First-principles data

Task: estimate the AMSET without the carriers' screening of phonons (r2SCAN's bands fitted to HSE06's, with spin-orbit coupling) result for RhIrS3 [Pca21] (temperature: 600, bands: hse06, carriers: electrons, doping: 19).
Answer: n-type Seebeck coefficient S (10¹⁹ cm⁻³, 600 K, AMSET) -403 μV K⁻¹, (S²σ)_max (n-type, T = 600 K, AMSET) 22.4 μW/(cm K²), maximum n-type power factor along the best axis at 600 K (AMSET) 43.7 μW/(cm K²), thermoelectric power factor (PF) anisotropy ratio, best/worst axis, with electron doping optimised for the best axis (AMSET, T = 600 K) 15.1 and peak n-type ZT at 600 K with an assumed lattice thermal conductivity 0.72

Q: What does AMSET without the carriers' screening of phonons (r2SCAN's bands fitted to HSE06's, with spin-orbit coupling) give for KLi4Mg2Bi2Sb [R3m] (temperature: 600, bands: hse06, carriers: electrons, doping: 19)?
A: The n-type Seebeck coefficient S (10¹⁹ cm⁻³, 600 K, AMSET) is -422 μV K⁻¹, the (S²σ)_max (n-type, T = 600 K, AMSET) is 18.7 μW/(cm K²), the maximum n-type power factor along the best axis at 600 K (AMSET) is 27.4 μW/(cm K²), the thermoelectric power factor (PF) anisotropy ratio, best/worst axis, with electron doping optimised for the best axis (AMSET, T = 600 K) is 20.1 and the peak n-type ZT at 600 K with an assumed lattice thermal conductivity is 0.72.

Q: What does AMSET without the carriers' screening of phonons (r2SCAN's bands fitted to HSE06's, with spin-orbit coupling) give for Ag2CuTaTe4 [P-42m, #111] (temperature: 600, bands: hse06, carriers: electrons, doping: 19)?
A: The n-type Seebeck coefficient S (10¹⁹ cm⁻³, 600 K, AMSET) is -500 μV K⁻¹, the (S²σ)_max (n-type, T = 600 K, AMSET) is 17.2 μW/(cm K²), the maximum n-type power factor along the best axis at 600 K (AMSET) is 22.5 μW/(cm K²), the thermoelectric power factor (PF) anisotropy ratio, best/worst axis, with electron doping optimised for the best axis (AMSET, T = 600 K) is 1.5 and the peak n-type ZT at 600 K with an assumed lattice thermal conductivity is 0.75.

Q: What does AMSET without the carriers' screening of phonons (r2SCAN's bands fitted to HSE06's, with spin-orbit coupling) give for Ge3TeSe2 [P3m1] (temperature: 600, bands: hse06, carriers: electrons, doping: 19)?
A: The n-type Seebeck coefficient S (10¹⁹ cm⁻³, 600 K, AMSET) is -308 μV K⁻¹, the (S²σ)_max (n-type, T = 600 K, AMSET) is 39.5 μW/(cm K²), the maximum n-type power factor along the best axis at 600 K (AMSET) is 48.5 μW/(cm K²), the thermoelectric power factor (PF) anisotropy ratio, best/worst axis, with electron doping optimised for the best axis (AMSET, T = 600 K) is 1.4 and the peak n-type ZT at 600 K with an assumed lattice thermal conductivity is 1.14.

Task: estimate the AMSET without the carriers' screening of phonons (r2SCAN's bands fitted to HSE06's, with spin-orbit coupling) result for AuTiTl [F-43m, #216] (temperature: 600, bands: hse06, carriers: electrons, doping: 19).
Answer: n-type Seebeck coefficient S (10¹⁹ cm⁻³, 600 K, AMSET) -456 μV K⁻¹, (S²σ)_max (n-type, T = 600 K, AMSET) 86.3 μW/(cm K²), maximum n-type power factor along the best axis at 600 K (AMSET) 86.3 μW/(cm K²), thermoelectric power factor (PF) anisotropy ratio, best/worst axis, with electron doping optimised for the best axis (AMSET, T = 600 K) 1.0 and peak n-type ZT at 600 K with an assumed lattice thermal conductivity 2.17

Task: estimate the AMSET without the carriers' screening of phonons (r2SCAN's bands fitted to HSE06's, with spin-orbit coupling) result for Bi4CuGeIr7Te3Se8 [R3] (temperature: 600, bands: hse06, carriers: electrons, doping: 19).
Answer: n-type Seebeck coefficient S (10¹⁹ cm⁻³, 600 K, AMSET) -320 μV K⁻¹, (S²σ)_max (n-type, T = 600 K, AMSET) 17.4 μW/(cm K²), maximum n-type power factor along the best axis at 600 K (AMSET) 19.6 μW/(cm K²), thermoelectric power factor (PF) anisotropy ratio, best/worst axis, with electron doping optimised for the best axis (AMSET, T = 600 K) 1.2 and peak n-type ZT at 600 K with an assumed lattice thermal conductivity 0.41

Task: estimate the AMSET without the carriers' screening of phonons (r2SCAN's bands fitted to HSE06's, with spin-orbit coupling) result for AgHg2AlTe4 [I-42m] (temperature: 600, bands: hse06, carriers: electrons, doping: 19).
Answer: n-type Seebeck coefficient S (10¹⁹ cm⁻³, 600 K, AMSET) -107 μV K⁻¹, (S²σ)_max (n-type, T = 600 K, AMSET) 3.6 μW/(cm K²), maximum n-type power factor along the best axis at 600 K (AMSET) 3.8 μW/(cm K²), thermoelectric power factor (PF) anisotropy ratio, best/worst axis, with electron doping optimised for the best axis (AMSET, T = 600 K) 1.2 and peak n-type ZT at 600 K with an assumed lattice thermal conductivity 0.18

Task: estimate the AMSET without the carriers' screening of phonons (r2SCAN's bands fitted to HSE06's, with spin-orbit coupling) result for LaNaSn<sub>3</sub>Te<sub>5</sub> [R3m, #160] (temperature: 600, bands: hse06, carriers: electrons, doping: 19).
Answer: n-type Seebeck coefficient S (10¹⁹ cm⁻³, 600 K, AMSET) -410 μV K⁻¹, (S²σ)_max (n-type, T = 600 K, AMSET) 11.0 μW/(cm K²), maximum n-type power factor along the best axis at 600 K (AMSET) 16.5 μW/(cm K²), thermoelectric power factor (PF) anisotropy ratio, best/worst axis, with electron doping optimised for the best axis (AMSET, T = 600 K) 141.5 and peak n-type ZT at 600 K with an assumed lattice thermal conductivity 0.49

Q: What does AMSET without the carriers' screening of phonons (r2SCAN's bands fitted to HSE06's, with spin-orbit coupling) give for PbPtSe3 [R-3]?
A: The n-type Seebeck coefficient S (10¹⁹ cm⁻³, 600 K, AMSET) is -474 μV K⁻¹ and the Fröhlich scattering rate for electrons in the pristine material at 600 K is 34.2 per ps.

Q: What does AMSET without the carriers' screening of phonons (r2SCAN's bands fitted to HSE06's, with spin-orbit coupling) give for HgCd3Se8 [R-3] (temperature: 600, bands: hse06, carriers: electrons, doping: 19)?
A: The n-type Seebeck coefficient S (10¹⁹ cm⁻³, 600 K, AMSET) is -426 μV K⁻¹, the (S²σ)_max (n-type, T = 600 K, AMSET) is 12.0 μW/(cm K²), the maximum n-type power factor along the best axis at 600 K (AMSET) is 12.9 μW/(cm K²), the thermoelectric power factor (PF) anisotropy ratio, best/worst axis, with electron doping optimised for the best axis (AMSET, T = 600 K) is 1.3 and the peak n-type ZT at 600 K with an assumed lattice thermal conductivity is 0.52.

Task: estimate the AMSET without the carriers' screening of phonons (r2SCAN's bands fitted to HSE06's, with spin-orbit coupling) result for As<sub>2</sub>Hg [P4<sub>1</sub>2<sub>1</sub>2, #92] (temperature: 600, bands: hse06, carriers: electrons, doping: 19).
Answer: n-type Seebeck coefficient S (10¹⁹ cm⁻³, 600 K, AMSET) -177 μV K⁻¹

Task: estimate the AMSET without the carriers' screening of phonons (r2SCAN's bands fitted to HSE06's, with spin-orbit coupling) result for AcP (actinium phosphide) [Fm-3m, #225] (temperature: 600, bands: hse06, carriers: electrons, doping: 19).
Answer: n-type Seebeck coefficient S (10¹⁹ cm⁻³, 600 K, AMSET) -298 μV K⁻¹, (S²σ)_max (n-type, T = 600 K, AMSET) 17.9 μW/(cm K²), maximum n-type power factor along the best axis at 600 K (AMSET) 17.9 μW/(cm K²), thermoelectric power factor (PF) anisotropy ratio, best/worst axis, with electron doping optimised for the best axis (AMSET, T = 600 K) 1.0 and peak n-type ZT at 600 K with an assumed lattice thermal conductivity 0.65